Computed values

DFT (PBEsol) predicts that a single Mo adatom on Si(100)-(2×1), with one NH2 and one H on each dimer, and every NH2 on the same side of the row (surface reaction allowed) (remark: the same calculation in r2SCAN+rVV10 missed its lab check; may include a change of the surface itself; an atom lies within the surface; it reacts with the surface, and a lower structure may well be missing) has an E_bind vs. free atom (> 0 if bound) of 4.77 eV.